DFT results

At the r²SCAN level, BaIn6Si2 (P4/mmm) shows an average DOS within approximately ±0.2 eV of the Fermi level of 0.461 states/eV per atom. According to vdW-DF-C09, the strontium nickel tin silicide Sr2Ni2SnSi3 (Cm) has an average DOS within approximately ±0.4 eV of the Fermi level of 0.455 states/eV per atom. At the GGA-PBEsol level, SrMgSn2Se4 (Imma) (Imma order with 46% unlike pairs) shows an energy relative to the ordered P2/m structure of 0.245 meV per atom. At the LDA level, the titanium indium lead nitride Ti4InPbN2 (P-6m2) (-3.6% isotropic strain within the (0001) plane) shows an average DOS within approximately ±0.2 eV of the Fermi level of 0.568 states/eV per atom. At the HSE06+D3 level, C6H5FN2 (P-1) (at 4 GPa) shows a crystallographic density Dx of 1.722 g/cc, a mean nearest-neighbour distance of 1.124 Å and a F-site bond distance averaged over the first neighbor shell of 1.048 Å. At the PET-OMat-S (machine-learned potential) level, Zn4O3S (I-42m) (-1.6% strain applied along the [110] axis) shows a V/N of 14.0 A^3/atom. According to PET-OMat-S (machine-learned potential), HfSi6C7 (Imm2) has a V/N of 11.2 A^3/atom. According to WC, the palladium copper silicide PdCu2Si (I-4m2) (remark: doubtful) has a mean Fermi velocity ⟨vF⟩ of 7.520 10⁵ m/s. At the EAM (force field) level, TiCu5 intermetallic (F-43m) shows a GH of 47.97 GPa, a Young's modulus E in the Hill approximation of 125.1 GPa, an elastic tensor component C11 of 155.2 GPa, an elastic tensor component C12 of 82.17 GPa, an elastic tensor component C44 of 57.59 GPa and a ν_VRH of 0.304. According to GGA-PBEsol, K2NaGeOF5 (I4mm) has a theoretical direct band gap of 3.337 eV. At the N12 level, the hafnium palladium silicide Hf2Pd3Si4 (P-3m1) (lattice fixed to that of Hf2Ni3Si4) shows an average DOS within approximately ±0.2 eV of the Fermi level of 0.329 states/eV per atom. According to HSE, H6VO3F3 (R3m) (at 6 GPa) has a net spin moment of 0.15 μ_B/atom. According to OFR2, the magnesium mercury zinc telluride Mg2Hg2ZnTe5 (I-4m2) (+2% isotropic strain within the (001) plane) has a hole effective mass (harmonic mean over directions) of 0.220 m_0, an E_strain of 3.351 meV per atom and a ⟨σ∥⟩ (tension positive) of 0.748 GPa. According to r²SCAN, MnFe6Al5 intermetallic (Cmmm) has an average DOS within approximately ±0.4 eV of the Fermi level of 1.014 states/eV per atom, a spin polarisation near the Fermi level of -36.64 % and a largest atomic spin magnetic moment of 2.543 μ_B. According to PET-OMat-S (machine-learned potential), Sc4PtAg2Ga intermetallic (R-3m) has a lowest ω_opt(Γ) (< 0 if imaginary) of 47.99 cm⁻¹. At the GGA-PBEsol level, BaAuAlF6 (P312) (at 1.5 GPa) shows a V/N of 15.8 A^3/atom. At the LDA level, HfTiS3Se (Cm) (+1.8% shear, axes [001] and [010]) (remark: doubtful: the gap is so narrow that the bands may be crossed or inverted) shows a theoretical bandgap energy of 0.07 eV. At the r²SCAN level, Hf2CoPd9 intermetallic (P4/mmm) shows an average DOS within approximately ±0.4 eV of the Fermi level of 0.438 states/eV per atom, a spin polarisation near the Fermi level of -14.49 % and a largest atomic spin magnetic moment of 2.448 μ_B. At the HSE level, the lithium tantalum bismuth oxide Li6TaBiO8 (Fmm2) shows a V/N of 9.7 A^3/atom. At the GAM level, BiInF6 (R-3) (remark: doubtful: it relaxed to a cell whose proportions differ from the given one's by over 8%) shows an elastic tensor component C13 of 10.86 GPa, an elastic tensor component C33 of 39.37 GPa, an elastic tensor component C44 of 23.12 GPa, a ν_VRH of 0.031, a polycrystalline P-wave velocity of 2.444 km/s and a transverse wave speed cT in a polycrystalline solid of 1.700 km/s. Experiment gives unstrained V3Ge (A15, Pm-3n) a band gap of 0 eV (a metal, no gap). At the HSE level, Cr3Si-type V3Ge (+1.8% shear, axes [110] and [001]) shows a theoretical bandgap energy of 0.00 eV. According to r²SCAN, Y3InS6 (Cmc21) (on the lattice of Bi3InS6) has a theoretical bandgap energy of 2.65 eV. According to B1WC, the lead mercury tin sulfide Pb3Hg2Sn3S8 (Cm) (remark: doubtful) has a theoretical direct band gap of 0.682 eV. According to PBEsol+D3(BJ), Ga3B3As4Bi2 (P3m1) (remark: doubtful: it includes the strain energy of another functional's geometry) has a formation enthalpy of 0.22 eV atom⁻¹. At the GGA-PBEsol level, the potassium sodium tantalum oxide KNaTa2O6 (Amm2) (+4.5% isotropic strain within the (001) plane) shows a lowest ω_opt(Γ) (< 0 if imaginary) of -261.8 cm⁻¹, a mean clamped-ion dielectric constant of 5.613 and a n∞ (orientational average) of 2.369. According to GGA-PBEsol, BaPbHfNbO6 (P4/nmm) has a formation enthalpy of -2.79 eV atom⁻¹. At the GGA-PBEsol level, the yttrium platinum phosphide Y2Pt5P2 (P4/mmm) shows an elastic tensor component C44 of 45.87 GPa, a ν_VRH of 0.380, a polycrystalline P-wave velocity of 4.165 km/s, a transverse wave speed cT in a polycrystalline solid of 1.830 km/s and a ΘD (elastic) of 241.2 K. According to r²SCAN, SrLi2Ag intermetallic (Cmcm) has a formation enthalpy of -0.14 eV atom⁻¹. According to SCAN+rVV10, the magnesium cadmium zinc sulfide Mg2CdZnS4 (P3m1) has a V/N of 22.2 A^3/atom. At the r²SCAN level, the potassium rubidium gold bromide KRb5Au2Br4 (C2/m) shows a theoretical direct band gap of 3.706 eV. According to r²SCAN, C15 ZrCo2 (ε_biax = +1.5% in the (001) plane, all other strains zero) has an average DOS within approximately ±0.2 eV of the Fermi level of 1.268 states/eV per atom, an E_strain of 8.396 meV per atom and a ⟨σ∥⟩ (tension positive) of 6.356 GPa. At the HSE level, Ni5Cu intermetallic (P-6m2) shows a theoretical bandgap energy of 0.00 eV.